DFT results

crystal  symmetry  system  theory  remark  formation energy with Fermi level at valence band top (charge +5) [eV]  formation energy with Fermi level at valence band top (charge +4) [eV]
ceria (CeO2)  Fm-3m  interstitial Au, in the growth that favours it most, with chemical potentials relative to the elements of 0 eV for Au  r2SCAN with HSE06 band edges  a lower state may be missing; an unsure finite-size correction; not checked against measurements  -1.66  -1.11